the gas-phase dissociation Mg(tBu)2 → Mg(tBu) + tBu; B2GP-PLYP-D3(BJ)//ωB97X-D3(BJ) (remark: not checked against measurements); dissociation energy at 0 K: 1.90 eV